Relaxed structures from a DFT study of B on C's site in SiC (P63mc); 4H polytype

They can include metastable forms, forms that only their symmetry keeps from distorting, and reference structures, such as a clean host or a free molecule. Many lattices were held, and may come from another functional. Learned potentials proposed many of the starting structures, and made any amorphous part.

A supercell with the defect (1 B, 79 C and 80 Si atoms, charge +1, net moment 2 μB), relaxed in r2SCAN:
160
Lattice="-6.1558 10.6622 0 7.6948 -2.6655 -10.0772 -12.3116 -5.3311 0" pbc="T T T"
C -6.164 -5.324 -8.191
C -3.063 -5.316 -8.189
C -7.698 -2.667 -8.191
C -4.616 -2.664 -8.189
C -1.535 -2.662 -8.19
C 1.537 -2.664 -8.191
C 4.607 -2.662 -8.194
C -9.236 -0.011 -8.192
C -6.157 0.002 -8.188
C -3.078 0 -8.189
C 0.001 0 -8.19
C 3.079 -0.001 -8.189
B -10.773 2.674 -8.23
C -7.683 2.673 -8.189
C -4.614 2.668 -8.189
C -1.539 2.661 -8.191
C 1.539 2.664 -8.189
C -6.153 5.333 -8.187
C -3.078 5.331 -8.19
C -0.004 5.314 -8.194
Si -0.001 -3.553 -7.556
Si -3.074 -3.536 -7.552
Si -4.616 -0.884 -7.556
Si -1.539 -0.884 -7.558
Si 1.537 -0.887 -7.559
Si -3.079 1.776 -7.556
Si -0.001 1.776 -7.558
Si 3.075 1.775 -7.556
Si -4.619 4.443 -7.555
Si -1.553 4.432 -7.554
Si -3.093 7.102 -7.555
Si -4.608 -6.149 -7.504
Si -6.154 -3.539 -7.549
Si -7.684 -0.892 -7.549
Si 4.613 -0.886 -7.55
Si -9.174 1.747 -7.5
Si -6.143 1.775 -7.55
Si -7.689 4.449 -7.546
Si 1.536 4.436 -7.55
Si -0.064 7.066 -7.517
C -7.693 -6.219 -5.659
C -9.235 -3.554 -5.664
C -6.158 -3.551 -5.661
C -3.079 -3.551 -5.663
C -10.773 -0.887 -5.66
C -7.695 -0.889 -5.66
C -4.62 -0.889 -5.666
C -1.54 -0.887 -5.667
C 1.539 -0.888 -5.667
C -6.153 1.778 -5.66
C -3.078 1.777 -5.665
C 0 1.778 -5.667
C -7.694 4.444 -5.655
C -4.616 4.444 -5.662
C -1.54 4.443 -5.665
C -6.156 7.109 -5.664
C -3.078 7.108 -5.666
C -12.325 1.769 -5.642
C -9.216 1.769 -5.632
C -10.771 4.465 -5.633
Si -6.163 -5.325 -5.021
Si -7.699 -2.668 -5.033
Si -4.617 -2.664 -5.034
Si -1.538 -2.663 -5.042
Si -12.311 -0.011 -5.025
Si -9.233 -0.011 -5.02
Si -6.155 0 -5.034
Si -3.079 -0.002 -5.044
Si 0 0 -5.046
Si 3.076 0 -5.041
Si -13.858 2.67 -5.026
Si -10.772 2.667 -5.031
Si -7.683 2.672 -5.018
Si -4.612 2.668 -5.035
Si -1.537 2.664 -5.043
Si 1.538 2.664 -5.04
Si -9.225 5.34 -5.02
Si -6.151 5.334 -5.035
Si -3.076 5.332 -5.036
Si -4.616 7.999 -5.042
C -9.231 -5.333 -3.156
C -10.773 -2.663 -3.156
C -3.084 -0.003 -3.161
C -0.001 -0.001 -3.16
C -1.539 2.67 -3.16
C -7.699 7.993 -3.159
C -4.613 7.994 -3.159
C -7.696 -2.667 -3.148
C -4.618 -2.667 -3.149
C -12.311 -0.003 -3.143
C -9.234 -0.003 -3.14
C -6.157 -0.001 -3.148
C -13.852 2.666 -3.143
C -10.772 2.665 -3.148
C -7.69 2.667 -3.139
C -4.616 2.666 -3.149
C -12.315 5.332 -3.141
C -9.231 5.332 -3.14
C -6.154 5.331 -3.148
C -3.077 5.331 -3.15
Si -10.769 -4.441 -2.539
Si -7.698 -4.443 -2.515
Si -12.311 -1.782 -2.52
Si -9.234 -1.781 -2.515
Si -6.156 -1.778 -2.518
Si -3.078 -1.778 -2.525
Si -13.851 0.887 -2.517
Si -10.772 0.886 -2.514
Si -7.693 0.887 -2.515
Si -4.617 0.887 -2.522
Si -1.548 0.891 -2.544
Si -15.392 3.555 -2.52
Si -12.312 3.554 -2.513
Si -9.231 3.554 -2.514
Si -6.151 3.555 -2.514
Si -3.076 3.553 -2.521
Si -10.772 6.22 -2.515
Si -7.691 6.22 -2.517
Si -4.615 6.219 -2.521
Si -6.157 8.875 -2.543
C -10.76 -4.435 -0.655
C -1.558 0.898 -0.663
C -6.157 8.865 -0.662
C -12.311 -1.779 -0.625
C -9.234 -1.778 -0.622
C -6.157 -1.779 -0.623
C -13.849 0.889 -0.623
C -10.772 0.889 -0.622
C -7.694 0.888 -0.622
C -4.618 0.888 -0.626
C -15.391 3.555 -0.624
C -12.311 3.554 -0.621
C -9.233 3.553 -0.622
C -6.152 3.555 -0.621
C -3.076 3.554 -0.625
C -13.852 6.219 -0.621
C -10.773 6.219 -0.622
C -7.694 6.218 -0.624
C -4.614 6.22 -0.625
C -9.234 8.884 -0.628
Si -0.011 -0.005 -0.078
Si -10.775 -2.669 -0.006
Si -7.697 -2.667 0.001
Si -12.311 0 -0.003
Si -9.234 0 -0.001
Si -6.157 -0.001 -0.002
Si -3.077 -0.001 -0.012
Si -13.851 2.666 -0.002
Si -10.773 2.666 0
Si -7.694 2.666 -0.001
Si -4.614 2.665 -0.001
Si -1.536 2.663 -0.009
Si -15.396 5.33 -0.006
Si -12.313 5.33 -0.001
Si -9.234 5.33 -0.003
Si -6.154 5.332 -0.001
Si -3.076 5.332 -0.005
Si -10.774 7.996 -0.004
Si -7.695 7.996 -0.012
Si -4.62 8 -0.011

A supercell with the defect (1 B, 47 C and 48 Si atoms, charge +1, net moment 2 μB), relaxed in r2SCAN:
96
Lattice="9.2337 5.3311 0 -9.2337 5.3311 0 0 5.3311 10.0772" pbc="T T T"
B -1.514 2.653 1.858
C 1.557 2.668 1.892
C -6.152 5.328 1.891
C -3.082 5.337 1.883
C 0.019 5.344 1.884
C 3.081 5.33 1.889
C 6.154 5.307 1.882
C -4.613 7.993 1.885
C -1.537 7.993 1.888
C 1.543 7.993 1.886
C 4.61 7.996 1.885
C 0.006 10.644 1.892
Si -4.616 4.442 2.527
Si 1.545 4.44 2.53
Si 4.604 4.431 2.527
Si -1.53 4.524 2.549
Si -6.148 7.102 2.529
Si -3.077 7.121 2.524
Si 0.004 7.125 2.527
Si 3.068 7.1 2.525
Si 6.091 7.06 2.549
Si -1.534 9.771 2.529
Si 1.548 9.768 2.53
Si 0.055 1.745 2.589
C 1.544 4.438 4.419
C -1.534 4.453 4.427
C -6.153 7.104 4.416
C -3.076 7.107 4.411
C 0.004 7.108 4.414
C 3.081 7.105 4.414
C 6.149 7.101 4.425
C -4.615 9.77 4.413
C -1.535 9.772 4.417
C 1.543 9.769 4.418
C 4.618 9.772 4.416
C 0.025 12.425 4.455
Si -3.085 5.333 5.044
Si 0.013 5.334 5.047
Si 3.082 5.33 5.045
Si -4.617 7.993 5.039
Si -1.537 7.994 5.039
Si 1.543 7.994 5.042
Si 4.611 8 5.047
Si 7.701 7.994 5.041
Si -3.074 10.654 5.045
Si 3.078 10.661 5.044
Si -7.682 7.997 5.061
Si 0.006 10.651 5.057
C 0.003 5.331 6.928
C -4.623 7.995 6.918
C -1.542 7.997 6.922
C 1.54 7.994 6.926
C 4.615 7.998 6.929
C -6.155 10.663 6.929
C -3.079 10.667 6.92
C 0 10.661 6.933
C 3.075 10.662 6.929
C 6.151 10.661 6.924
C -1.539 13.329 6.925
C 1.542 13.331 6.938
Si -1.543 6.216 7.54
Si -3.092 8.892 7.534
Si 0.001 8.887 7.545
Si 1.54 6.221 7.56
Si -6.156 8.888 7.56
Si 3.074 8.888 7.559
Si 6.153 8.886 7.556
Si -4.619 11.553 7.556
Si -1.54 11.552 7.555
Si 1.538 11.553 7.56
Si 4.612 11.553 7.554
Si -0.001 14.218 7.56
C -1.545 6.21 9.431
C -3.107 8.903 9.411
C 0.006 8.895 9.435
C 1.536 6.222 9.455
C -6.16 8.889 9.454
C 3.072 8.887 9.455
C 6.152 8.886 9.45
C -4.621 11.556 9.451
C -1.541 11.555 9.45
C 1.538 11.555 9.453
C 4.613 11.553 9.451
C -0.004 14.222 9.455
Si -1.572 8.015 9.993
Si -0.003 5.34 10.074
Si -4.622 7.999 10.064
Si 1.53 7.995 10.076
Si 4.613 7.998 10.07
Si -6.157 10.664 10.074
Si -3.081 10.668 10.062
Si -0.002 10.667 10.065
Si 3.074 10.663 10.072
Si 6.151 10.663 10.063
Si -1.54 13.333 10.071
Si 1.536 13.332 10.07

A supercell with the defect (1 B, 79 C and 80 Si atoms, charge +1, net moment 2 μB), relaxed in PBEsol:
160
Lattice="-6.1558 10.6622 0 7.6948 -2.6655 -10.0772 -12.3116 -5.3311 0" pbc="T T T"
C -6.164 -5.32 -8.191
C -3.063 -5.313 -8.189
C -7.698 -2.667 -8.192
C -4.616 -2.664 -8.19
C -1.535 -2.66 -8.19
C 1.536 -2.664 -8.191
C 4.604 -2.663 -8.193
C -9.234 -0.013 -8.192
C -6.157 0.002 -8.189
C -3.078 0 -8.19
C 0.001 0 -8.191
C 3.079 -0.001 -8.188
B -10.775 2.673 -8.218
C -7.681 2.673 -8.189
C -4.613 2.668 -8.19
C -1.539 2.66 -8.192
C 1.54 2.664 -8.189
C -6.153 5.333 -8.187
C -3.078 5.331 -8.191
C -0.006 5.312 -8.193
Si -0.003 -3.553 -7.556
Si -3.074 -3.536 -7.552
Si -4.617 -0.884 -7.556
Si -1.539 -0.883 -7.558
Si 1.537 -0.887 -7.559
Si 4.615 -0.888 -7.55
Si -6.144 1.776 -7.551
Si -3.079 1.776 -7.556
Si -0.001 1.776 -7.558
Si 3.076 1.776 -7.556
Si -4.62 4.443 -7.555
Si -1.552 4.432 -7.555
Si 1.535 4.438 -7.55
Si -3.092 7.103 -7.555
Si -4.608 -6.158 -7.511
Si -6.155 -3.539 -7.55
Si -7.686 -0.891 -7.549
Si -9.184 1.752 -7.508
Si -7.692 4.449 -7.548
Si -0.053 7.071 -7.521
C -7.692 -6.22 -5.66
C -9.235 -3.554 -5.664
C -6.158 -3.551 -5.661
C -3.079 -3.55 -5.664
C -10.773 -0.887 -5.66
C -7.695 -0.889 -5.661
C -4.621 -0.889 -5.666
C -1.54 -0.887 -5.667
C 1.539 -0.888 -5.667
C -6.153 1.778 -5.661
C -3.078 1.777 -5.666
C 0 1.778 -5.667
C -7.694 4.444 -5.656
C -4.616 4.444 -5.663
C -1.54 4.442 -5.666
C -6.157 7.109 -5.665
C -3.078 7.108 -5.666
C -12.326 1.768 -5.641
C -9.215 1.769 -5.634
C -10.771 4.465 -5.633
Si -6.162 -5.325 -5.022
Si -7.699 -2.668 -5.034
Si -4.617 -2.665 -5.035
Si -1.538 -2.664 -5.042
Si -12.312 -0.01 -5.025
Si -9.234 -0.009 -5.021
Si -6.156 0 -5.034
Si -3.08 -0.002 -5.044
Si 0 0 -5.046
Si 3.077 -0.001 -5.042
Si -13.857 2.669 -5.026
Si -10.773 2.667 -5.035
Si -7.684 2.671 -5.02
Si -4.612 2.668 -5.035
Si -1.537 2.664 -5.043
Si 1.538 2.664 -5.041
Si -9.226 5.339 -5.021
Si -6.152 5.334 -5.035
Si -3.075 5.331 -5.037
Si -4.616 7.998 -5.043
C -9.231 -5.334 -3.157
C -10.773 -2.663 -3.157
C -3.084 -0.004 -3.161
C -0.001 -0.001 -3.159
C -1.538 2.669 -3.159
C -7.699 7.993 -3.159
C -4.613 7.993 -3.159
C -7.696 -2.667 -3.148
C -4.619 -2.667 -3.149
C -12.311 -0.003 -3.143
C -9.234 -0.003 -3.14
C -6.158 -0.001 -3.149
C -13.852 2.666 -3.143
C -10.772 2.665 -3.149
C -7.69 2.667 -3.139
C -4.616 2.665 -3.149
C -12.315 5.332 -3.141
C -9.231 5.332 -3.14
C -6.154 5.331 -3.148
C -3.077 5.331 -3.15
Si -10.769 -4.441 -2.537
Si -7.698 -4.443 -2.515
Si -12.311 -1.782 -2.519
Si -9.235 -1.781 -2.515
Si -6.156 -1.779 -2.518
Si -3.078 -1.778 -2.524
Si -13.85 0.886 -2.516
Si -10.773 0.886 -2.515
Si -7.694 0.887 -2.515
Si -4.617 0.887 -2.521
Si -1.548 0.89 -2.542
Si -15.392 3.555 -2.519
Si -12.311 3.554 -2.514
Si -9.231 3.554 -2.514
Si -6.151 3.555 -2.514
Si -3.076 3.552 -2.521
Si -10.772 6.22 -2.515
Si -7.691 6.219 -2.517
Si -4.615 6.219 -2.521
Si -6.157 8.876 -2.541
C -10.759 -4.434 -0.655
C -1.557 0.898 -0.662
C -6.157 8.866 -0.661
C -12.31 -1.778 -0.624
C -9.234 -1.777 -0.622
C -6.157 -1.778 -0.624
C -13.849 0.889 -0.623
C -10.772 0.889 -0.622
C -7.694 0.889 -0.623
C -4.618 0.887 -0.626
C -15.391 3.555 -0.624
C -12.311 3.554 -0.621
C -9.233 3.553 -0.623
C -6.152 3.555 -0.621
C -3.075 3.554 -0.626
C -13.852 6.219 -0.621
C -10.772 6.219 -0.623
C -7.693 6.218 -0.624
C -4.614 6.219 -0.625
C -9.234 8.884 -0.628
Si -0.007 -0.004 -0.067
Si -10.775 -2.669 -0.004
Si -7.698 -2.666 0.001
Si -12.311 0 -0.003
Si -9.234 0.001 -0.001
Si -6.157 -0.001 -0.002
Si -3.076 -0.001 -0.009
Si -13.852 2.666 -0.002
Si -10.773 2.666 0
Si -7.694 2.666 -0.001
Si -4.614 2.665 0
Si -1.535 2.662 -0.007
Si -15.397 5.331 -0.004
Si -12.313 5.331 -0.001
Si -9.234 5.33 -0.003
Si -6.154 5.333 0
Si -3.075 5.332 -0.004
Si -10.775 7.996 -0.003
Si -7.695 7.997 -0.009
Si -4.62 8 -0.008

A supercell with the defect (1 B, 79 C and 80 Si atoms, charge +1, net moment 2 μB), relaxed in RPBE:
160
Lattice="-6.1558 10.6622 0 7.6948 -2.6655 -10.0772 -12.3116 -5.3311 0" pbc="T T T"
C -6.164 -5.322 -8.191
C -3.063 -5.314 -8.189
C -7.698 -2.667 -8.191
C -4.616 -2.664 -8.189
C -1.535 -2.661 -8.19
C 1.537 -2.664 -8.191
C 4.605 -2.662 -8.194
C -9.235 -0.012 -8.193
C -6.157 0.002 -8.189
C -3.078 0 -8.189
C 0.001 0 -8.19
C 3.079 -0.001 -8.188
B -10.775 2.673 -8.22
C -7.682 2.673 -8.189
C -4.613 2.668 -8.19
C -1.539 2.661 -8.191
C 1.54 2.664 -8.189
C -6.153 5.333 -8.187
C -3.077 5.331 -8.191
C -0.005 5.312 -8.194
Si -0.002 -3.553 -7.556
Si -3.074 -3.537 -7.552
Si -4.617 -0.884 -7.556
Si -1.539 -0.883 -7.558
Si 1.538 -0.887 -7.558
Si -6.144 1.776 -7.55
Si -3.079 1.776 -7.556
Si -0.001 1.776 -7.558
Si 3.076 1.776 -7.556
Si -4.619 4.443 -7.555
Si -1.552 4.432 -7.554
Si 1.536 4.438 -7.55
Si -3.092 7.103 -7.555
Si -4.608 -6.159 -7.51
Si -6.154 -3.539 -7.549
Si -7.686 -0.891 -7.549
Si 4.614 -0.887 -7.55
Si -9.184 1.752 -7.507
Si -7.691 4.449 -7.547
Si -0.053 7.071 -7.521
C -7.693 -6.22 -5.66
C -9.235 -3.554 -5.664
C -6.158 -3.551 -5.661
C -3.079 -3.551 -5.664
C -10.773 -0.887 -5.66
C -7.695 -0.889 -5.661
C -4.621 -0.889 -5.666
C -1.54 -0.887 -5.667
C 1.539 -0.888 -5.667
C -6.153 1.778 -5.661
C -3.079 1.777 -5.666
C 0 1.778 -5.667
C -7.694 4.444 -5.656
C -4.616 4.444 -5.663
C -1.54 4.443 -5.666
C -6.156 7.109 -5.665
C -3.078 7.108 -5.666
C -12.325 1.768 -5.641
C -9.216 1.769 -5.634
C -10.771 4.464 -5.634
Si -6.162 -5.325 -5.022
Si -7.699 -2.668 -5.034
Si -4.617 -2.665 -5.035
Si -1.538 -2.664 -5.042
Si -12.311 -0.01 -5.026
Si -9.234 -0.01 -5.022
Si -6.156 0 -5.034
Si -3.08 -0.002 -5.044
Si 0 0 -5.046
Si 3.077 -0.001 -5.042
Si -13.857 2.669 -5.026
Si -10.773 2.667 -5.035
Si -7.684 2.671 -5.02
Si -4.612 2.668 -5.035
Si -1.537 2.664 -5.043
Si 1.538 2.664 -5.041
Si -9.226 5.339 -5.021
Si -6.152 5.334 -5.035
Si -3.076 5.331 -5.037
Si -4.616 7.998 -5.043
C -9.231 -5.334 -3.156
C -10.773 -2.663 -3.156
C -3.084 -0.004 -3.161
C -0.001 -0.001 -3.159
C -1.538 2.669 -3.159
C -7.699 7.993 -3.159
C -4.613 7.993 -3.159
C -7.696 -2.667 -3.147
C -4.619 -2.667 -3.149
C -12.311 -0.003 -3.143
C -9.234 -0.003 -3.14
C -6.157 -0.001 -3.148
C -13.852 2.666 -3.143
C -10.772 2.665 -3.149
C -7.69 2.667 -3.139
C -4.616 2.665 -3.149
C -12.315 5.332 -3.14
C -9.231 5.332 -3.14
C -6.154 5.331 -3.148
C -3.077 5.331 -3.15
Si -10.769 -4.441 -2.537
Si -7.698 -4.443 -2.515
Si -12.311 -1.782 -2.519
Si -9.235 -1.781 -2.515
Si -6.157 -1.779 -2.518
Si -3.078 -1.778 -2.524
Si -13.85 0.886 -2.516
Si -10.773 0.886 -2.514
Si -7.693 0.887 -2.515
Si -4.617 0.887 -2.521
Si -1.548 0.89 -2.542
Si -15.392 3.555 -2.519
Si -12.311 3.554 -2.514
Si -9.232 3.554 -2.514
Si -6.151 3.555 -2.514
Si -3.076 3.552 -2.521
Si -10.772 6.22 -2.515
Si -7.691 6.219 -2.517
Si -4.615 6.219 -2.521
Si -6.157 8.876 -2.541
C -10.76 -4.434 -0.654
C -1.557 0.897 -0.662
C -6.157 8.866 -0.661
C -12.31 -1.778 -0.625
C -9.234 -1.778 -0.622
C -6.157 -1.778 -0.624
C -13.849 0.889 -0.623
C -10.772 0.889 -0.622
C -7.694 0.889 -0.623
C -4.618 0.888 -0.626
C -15.391 3.555 -0.625
C -12.311 3.554 -0.622
C -9.233 3.553 -0.623
C -6.152 3.555 -0.621
C -3.075 3.554 -0.626
C -13.852 6.219 -0.621
C -10.772 6.219 -0.623
C -7.693 6.218 -0.624
C -4.614 6.219 -0.625
C -9.234 8.884 -0.628
Si -0.008 -0.004 -0.067
Si -10.775 -2.669 -0.004
Si -7.698 -2.666 0.001
Si -12.311 0 -0.003
Si -9.234 0.001 -0.002
Si -6.157 -0.001 -0.002
Si -3.076 -0.001 -0.009
Si -13.852 2.666 -0.003
Si -10.773 2.666 -0.001
Si -7.694 2.666 -0.001
Si -4.614 2.665 0
Si -1.535 2.662 -0.007
Si -15.397 5.331 -0.004
Si -12.313 5.331 -0.001
Si -9.234 5.33 -0.003
Si -6.154 5.333 0
Si -3.075 5.332 -0.004
Si -10.775 7.996 -0.003
Si -7.695 7.997 -0.009
Si -4.62 8 -0.009
